Simulation summary

Within PBE0-D3(BJ), the gas-phase reaction TeHI → TeH + I is found to have a length of the Te-I bond to the dissociating ligand before dissociation of 2.687 angstrom, a total bond order to the leaving ligand (Wiberg-Mayer analysis) of 0.99, a relaxed force constant of the cleaved bond, before cleavage of 173 N/m, a Q_Bader(L), L = leaving ligand, reactant geometry of -0.20 e and an electronic bond dissociation energy without fragment relaxation of 217 kJ/mol.